First-principles data

Compound & Functional & Remark & Result \\
\hline
ZrSiO$_{4}$ (110) (I4$_{1}$/amd) grown on Ti (10$\bar{1}$0) (P6$_{3}$/mmc) & r2SCAN+rVV10 & this method missed its lab check & electronic permittivity of the film along the normal 3.83 \\
P3121 GaPO4(0001) on P-3m1 CaMg2Bi2(0001) & r2SCAN+rVV10 with HSE06 band edges & - & valence offset (film less substrate) -5.24 eV; conduction offset (film less substrate) 0.90 eV \\
InGa$_{3}$N$_{4}$ (010) (Cm) [wurtzite (11-20)] grown on CsAgO (100) (I4/m) & r2SCAN+rVV10 & - & work of separation 0.44 J/m²; shortest distance across 2.07 Å; interface dipole 1.61 eV \\
Fd-3m YRh2(110) on Pnma Sr3SiO(100) & r2SCAN+rVV10 & this method failed a lab check: work of separation & work of separation 2.12 J/m² \\